Simulation summary

gaseous FeCl(CO)3, name: tricarbonylchloroiron by ωB97M-V//ωB97X-D3(BJ) (remark: a ground state's spin is unsure) → Fe 3d component of the MO emptied upon vertical ionization 76 %, C 2p component of the MO emptied upon vertical ionization 9 %, O 2p component of the MO emptied upon vertical ionization 8 %, Cl 3p component of the MO emptied upon vertical ionization 6 %, rms radius of the hole orbital for vertical ionization 1.3 Å
gaseous FeCl2(CO), name: carbonyldichloroiron by ωB97M-V//ωB97X-D3(BJ) → Fe 3d component of the MO emptied upon vertical ionization 94 %, rms radius of the hole orbital for vertical ionization 0.9 Å
gaseous FeCp(SiH3)(CO), name: carbonyl(cyclopentadienyl)(silyl)iron by ωB97M-V//ωB97X-D3(BJ) → Fe 3d component of the MO emptied upon vertical ionization 81 %, C 2p component of the MO emptied upon vertical ionization 11 %, O 2p component of the MO emptied upon vertical ionization 5 %, rms radius of the hole orbital for vertical ionization 1.2 Å
gaseous Fe(CO)3(NH3), name: amminetricarbonyliron by ωB97M-V//ωB97X-D3(BJ) → Fe 3d component of the MO emptied upon vertical ionization 57 %, C 2p component of the MO emptied upon vertical ionization 20 %, O 2p component of the MO emptied upon vertical ionization 16 %, rms radius of the hole orbital for vertical ionization 1.6 Å